DFT results

The point defect Ni_Pd in chromium palladium nitride Cr3PdN in R-3m (site fraction 1/7) was studied in r2SCAN, where its density of states within about 0.4 eV of the Fermi level equals 0.961 states/eV per atom, its spin polarisation near the Fermi level equals 33.06 %, its net spin moment of the cell equals 39.68 μB and its largest spin moment on one atom equals 2.110 μB.
the intermetallic Mg2YAu2(100) surface in I4/mmm (4.0 Å slab) was studied in WC (remark: doubtful: it includes the strain energy of another functional's geometry), where its surface energy equals 1.23 J/m².
Within r2SCAN, the actinium copper oxide Ac2Cu2O5 in C2/m is found to have a volume of 15.3 Å³ per atom.
the Tl2MnCl2Br4(101) surface in I4/mmm (17.1 Å slab) was studied in HSE06, where its largest spin moment on one atom equals 3.392 μB.